We ran r2SCAN+rVV10 on MgAs2Te4 (R-3m) and found that its average Bader charge of Mg is 1.62 e, its average Bader charge of As is 0.26 e and its average Bader charge of Te is -0.53 e.